PBEsol gives TiAl in P4/mmm (L10 structure, in biaxial tension in (100), equal strains in the plane, free along its normal) a mean in-plane true stress (at 9.6% biaxial strain) of 9.02 GPa, a mean in-plane true stress (at 10% biaxial strain) of 9.01 GPa, a mean in-plane true stress (at 10.5% biaxial strain) of 8.85 GPa, a mean in-plane true stress (at 11% biaxial strain) of 8.41 GPa and a mean in-plane true stress (at 12% biaxial strain) of 6.17 GPa. RPBE//rev-vdW-DF2 predicts that Mo((CH3)3CN)2(N(CH3)2)2 adsorbed on Mo(321) precovered with 16.2 B per nm² (A = 1.67 nm²) (remark: the same calculation in rev-vdW-DF2 missed its lab check on clean surfaces; an adsorbed state may be short-lived) has an adsorption energy (negative if bound) of -0.66 eV. PBEsol on HSE06 geometries predicts that substitutional rhodium on the zirconium site (Rh_Zr) in monoclinic ZrO₂ (charge +1, spin 1, about C1 symmetry, nucleus: Rh with 6 O at 1.82 to 2.14 Å, part of the defect and with the most spin) (remark: transition-metal guests' couplings missed their lab check; the orbital term is left out, and may be large) has an isotropic ¹⁰³Rh hyperfine coupling a of 23.6 MHz and an axial ¹⁰³Rh hyperfine coupling b (A∥ = a + 2b) of -9.46 MHz. ωB97M-V without VV10//ωB97X-D3(BJ) predicts that gaseous Cr(CO)4(NCMe) (name: (acetonitrile)tetracarbonylchromium) (remark: not checked against measurements) has a mean static electronic polarizability of 20.1 Å³. r²SCAN on r²SCAN+rVV10 geometries predicts that a C atom (bonded to 3 H and Ga, and to Hf of the surface) of intact adsorbed GaMe3 on F/a-HfO₂ at 6.7 F atoms nm⁻² (adsorbed at an areal density of 0.84/nm²) (remark: one small patch, and a learned potential made the glass; the surface is metastable, as it has a lower form) has a Bader charge of C (ground state) of -0.49 e, a Bader charge of C (with the core hole, counting its charge) of -1.24 e and an adsorbate's gain of Bader electrons with the core hole (which overstates the charge transfer) of 0.15. r²SCAN gives an O atom (bonded to 1 Ga and 2 Zn; 2.69 Å from the defect) at an O vacancy (charge +2; the missing O was bonded to 2 Ga and 1 Zn; nearest metals Ga at 1.9 Å, Zn at 2.2 Å, Zn at 3.3 Å, Zn at 3.5 Å and Zn at 3.5 Å) in amorphous Ga-Zn oxide (Ga:Zn = 1:5) (remark: such values missed their lab check; a learned potential made the glass; includes a lasting rearrangement of the glass) a quadrupole coupling C_Q of ¹⁷O of 5.24 MHz and a field-gradient asymmetry η of 0.86. r²SCAN on HSE06 geometries predicts that Al on C's site next to Mg on C's site in C in Fd-3m (charge +1, spin 1, about C3v symmetry, nucleus: C with 4 C at 1.51 to 1.55 Å, 1.51 Å from the atom with the most spin, mean of 6 alike) has a net spin on the atom (in its Voronoi cell) of 0.011 electrons. HSE06 gives an N vacancy near the interface of SiO2 on the polar faces of Al0.25Ga0.75N (3.9 Å into the Al0.25Ga0.75N from interface 1, the metal face, (0001), of Al0.25Ga0.75N against SiO2, at a site bonded to 2 Al + 2 Ga) (remark: one site in one model; includes a wider rearrangement of the stack; this method missed its lab check) a transition level above valence band of Al0.25Ga0.75N (+1/0) of 3.25 eV, a transition level below conduction band of Al0.25Ga0.75N (+1/0) of 0.47 eV, a transition level above valence band of amorphous SiO2 (+1/0) of 4.17 eV, a transition level below conduction band of amorphous SiO2 (+1/0) of 3.30 eV, a transition level above valence band of Al0.25Ga0.75N (0/-1) of 3.42 eV and a transition level below conduction band of Al0.25Ga0.75N (0/-1) of 0.30 eV.